Simulation summary

* TiV2C2N (space group C2, no. 5): vdW-DF-cx (remark: doubtful: it includes the strain energy of another functional's geometry) energy of mixing from Ti3C2N and V3C2N in the Immm structure 11.36 meV/atom
* Ti2VC2N (space group C2/m, no. 12): r2SCAN (remark: doubtful: the cell and its end members may not have kept one structure) energy of mixing from Ti3C2N and V3C2N in the Immm structure 13.45 meV/atom